Simulation summary

crystal	space group	theory	remark	magnetization M [μB/atom]
Sc$_2$Ba$_3$O$_5$Te	P4/mmm	r²SCAN	-	0.00
ZnPd$_3$	I4/mmm	r²SCAN	-	0.00
GaSr$_2$N	Cmcm	HSE	-	0.00
HoZr3Ir2	Pmc21	r²SCAN	4f moments left out	0.00
PbAg$_2$BaS$_3$	P2$_1$/c	r2SCAN+rVV10	-	0.00
Ti$_7$VC$_{16}$O$_{48}$	P$\bar{1}$	r²SCAN	the magnetic order is undecided	0.01
SnPb$_3$S$_4$	Pm$\bar{3}$m	r2SCAN+rVV10	-	0.00
SnPd$_{23}$Sb$_{12}$Te$_{12}$	R3	r²SCAN	-	0.00
TbKSe$_4$	P4/nbm	r2SCAN+rVV10	4f moments left out	0.00
Zr$_3$FeBa$_2$F$_{20}$	P1	r²SCAN	the magnetic order is undecided	0.15
Pr3Pt8Pb	R3m	r²SCAN	4f moments left out	0.00
Pt$_2$Sr$_3$	R$\bar{3}$	r²SCAN	-	0.00